First-principles data

According to r2SCAN ΔSCF, a silicon monovacancy (VSi) in alpha-quartz silicon dioxide (charge -4, atom: Si with 4 O at 1.54 to 1.67 Å, 3.0 Å from the defect) (remark: such values missed their lab check; the frozen core may make Si's shifts 10 to 20% too large) has a final-state (screening) part of the Si 2p shift (relative to the perfect crystal) of -0.07 eV.